Computed values

in-plane V_Se–V_Se complex in freestanding single-layer GaSe / DFT-HSE06 (remark: not checked against measurements) / pair binding energy (neutral defects, energy released on pairing) 0.27 eV